Computed values

formula, space group, case, functional, remark, result
the gas-phase dissociation CuCl(PF3)⁻ → Cu(PF3)⁻ + Cl, -, -, ωB97M-V//ωB97X-D3(BJ), not checked against measurements, dissociation energy at 0 K 4.66 eV
"m-Hf₀.₅Zr₀.₅O₂ (011) slab in vacuum (P21/c, 8 cation layers)", -, "alternating Hf/Zr layers, coverage of 4 H₂O per 38 Å² surface cell on each side", r²SCAN+rVV10, not checked against measurements; some molecules are loosely bound and turn easily; sensitive to the arrangement of H, spacing between cation layers 1 and 2 (counted from the face with the higher vacuum level) 1.582 Å; spacing between cation layers 2 and 3 (counted from the face with the higher vacuum level) 2.125 Å; spacing between cation layers 3 and 4 (counted from the face with the higher vacuum level) 1.564 Å; spacing between cation layers 4 and 5 (counted from the face with the higher vacuum level) 2.135 Å; spacing between cation layers 5 and 6 (counted from the face with the higher vacuum level) 1.565 Å; spacing between cation layers 6 and 7 (counted from the face with the higher vacuum level) 2.122 Å
gaseous GaCl3(OMe2)⁺, -, "doublet, cation of: trichloro(dimethyl ether)gallium", ωB97X-D3(BJ), -, Hirshfeld charge on the Ga atom 0.54 e; least positive Hirshfeld charge on one Cl atom -0.10 e; most positive Hirshfeld charge on one Cl atom 0.07 e; Hirshfeld charge on the dimethyl ether ligand 0.42 e; Hirshfeld spin population on the Ga atom 0.01; lowest Hirshfeld spin population on one Cl atom 0.00
"ionizing electron–Pt(CO)₃(NH₃) collision in the gas phase that yields the Pt(CO)₃ cation, a neutral NH₃ fragment and 2 free electrons", -, -, PBE0-D3(BJ)//ωB97X-D3(BJ), not checked against measurements, thermochemical threshold energy at 0 K 8.82 eV
HF on clean amorphous Al₂O₃, -, 0.90 intact molecules per nm², r²SCAN+rVV10, "one small patch, and a learned potential made the glass; at best metastable, as a reacted form is lower in r2SCAN+rVV10", net Bader charge on the adsorbate -0.08 e; vacuum level shift on adsorption -0.03 eV
"β-Si3N4(0001) with 6.0 OH and 6.0 NH per nm², carrying the product of Mo(CO)6 → Mo(CO)5* + CO", -, "H2 adsorbed, 1.50 nm² cell", transition-state theory on r²SCAN+rVV10, not checked against measurements; the slab has a lower form, log10 of the rate constant of molecular desorption in s⁻¹ (350 °C) 13.1; log10 of the rate constant of molecular desorption in s⁻¹ (450 °C) 13.1
the reaction CH2NH2* → CH2* + NH2* on Si-terminated tetragonal WSi2(112), -, -, harmonic transition-state theory on r²SCAN+rVV10//rev-vdW-DF2, the same calculation in rev-vdW-DF2 missed its lab check on barriers, log10 of the forward rate constant in s⁻¹ (200 °C) 3.0; log10 of the forward rate constant in s⁻¹ (300 °C) 4.7; log10 of the forward rate constant in s⁻¹ (400 °C) 6.0
c-BN, -, "point defect Bᵢ, charge 0, spin 1/2, about C2v symmetry, nucleus: B with 4 N at 1.54 to 1.58 Å, 2.43 Å from the atom with the most spin, mean of 2 alike", r²SCAN on HSE06 geometries, in a test radical the isotropic part was over 25% off the all-electron value, isotropic ¹¹B hyperfine coupling a 3.61 MHz; axial ¹¹B hyperfine coupling b (A∥ = a + 2b) 1.05 MHz
the gas-phase dissociative electron attachment e⁻ + NHMe → NMe + H⁻, -, parent molecule: methylaminyl radical, B2GP-PLYP-D3(BJ)//ωB97X-D3(BJ), not checked against measurements, thermochemical threshold energy at 0 K 3.00 eV
cubic Sc2O3, Ia-3, "vacancy of Sc, charge -3, on the Sc site with 6 O at 2.12 Å, atom: O with 3 Sc at 1.97 to 2.08 Å, 2.4 Å from the defect", PBEsol ΔSCF on r²SCAN geometries, such values missed their lab check, core-level O 1s binding-energy shift (relative to the perfect crystal) -1.31 eV
gas-phase dissociative electron attachment e⁻ + 4-ClC6H4NH2 → C6H6N⁻ (SMILES Nc1cc[c]cc1) + Cl, -, parent molecule: 4-chloroaniline, CCSD(T)//ωB97X-D3(BJ), not checked against measurements, thermochemical threshold energy at 0 K 3.10 eV
trigonal SiO₂, P3₁21, "low-quartz structure, uniaxial strain ⊥ (101̄0), laterally clamped", r²SCAN, -, true tensile stress (at 1.2% tensile strain) 0.93 GPa; true tensile stress (at 3% tensile strain) 2.39 GPa; true tensile stress (at 6% tensile strain) 5.31 GPa; true tensile stress (at 7.5% tensile strain) 7.48 GPa; true tensile stress (at 9% tensile strain) 10.1 GPa; true tensile stress (at 12% tensile strain) 15.8 GPa
bilayer-stepped 4H-SiC(0001):H surface, -, "reaction Cl(g) + H* → HCl(g) (abstraction by a radical) at a surface C atom at a step's edge, 2.62 nm² surface cell", r²SCAN+rVV10, this method missed its lab check on barriers; a barrierless path may exist; a higher saddle may lie on the way; other bonds change too, "activation barrier (from the start of the path) 0.71 eV; transition-state energy (relative to the separated reactants) -0.39 eV; reverse barrier (from an intermediate) 0.40 eV; overall barrier (largest rise from any state to a later one, desorption included) 0.91 eV"
cubic AlMo₃, Pm3̄n, V_Mo–V_Al complex, GGA-PBEsol, the same calculation in r2SCAN missed its lab check on diffusion in compounds, effective formation energy (stoichiometric crystal at 300 °C) 6.45 eV
gas-phase reaction ScCl2(OiPr) → ScCl2 + OiPr, -, -, ωB97M-V//PBE0-D3(BJ), "not checked against measurements; unsure, as CCSD(T) disagrees", bond dissociation enthalpy at 298 K 485.6 kJ/mol; Gibbs energy of reaction at 298 K and 1 bar 438 kJ/mol; Gibbs energy of reaction at 500 K and 1 bar 403 kJ/mol; Gibbs energy of reaction at 700 K and 1 bar 368 kJ/mol
gas-phase dissociation AlCl2(NMe3)⁺ → AlCl2⁺ + NMe3, -, -, ωB97M-V//ωB97X-D3(BJ), not checked against measurements, dissociation energy at 0 K 3.44 eV